Calculated properties

When PbCaZrSnO6 [F-43m] is calculated with vdW-DF-C09, the formation energy is -2.49 eV/atom.
We ran DFT-PBEsol on RuCo2NiSi8 [R3m] and found that its formation energy is -0.50 eV/atom.
When CsW2S6 [Fd-3m] is calculated with DFT-PBEsol, the formation energy is -0.45 eV/atom.
When ScSbSe2Te [R3m] is calculated with DFT (LDA), the formation energy is -0.86 eV/atom.
When ordered Ta0.5Nb0.5As [Pm] is calculated with PET-OMAD-S (machine-learned potential), the formation energy is -0.01 eV/atom.
When Cs2LiInBr6 [P4/mmm] is calculated with MACE-MPA-0 (machine-learned potential), the formation energy is -1.50 eV/atom.
We ran revTPSS on Cu3CoN [R3m] (remark: doubtful: it includes the strain energy of another functional's geometry) and found that its formation energy is 0.57 eV/atom.
When ordered In0.25Ga0.25Al0.5Sb [P-4m2] is calculated with AM05, the formation energy is -0.10 eV/atom.